DFT results

| Formula | Method | Remark | Heat of reaction, ΔH, at 298 K [kJ/mol] |
|---|---|---|---|
| gas-phase reaction Si(CH3)3(OH) → Si(CH3)2(OH) + CH3 | ωB97M(2)//PBE0-D3(BJ) | not checked against measurements | 396.6 |
| the gas-phase reaction Ni(EtCp)2 → Ni(cyclo[C(CH2)CHCHCHCH])(EtCp) + CH3 | r2SCAN+rVV10//PBE0-D3(BJ) | not checked against measurements | 251.8 |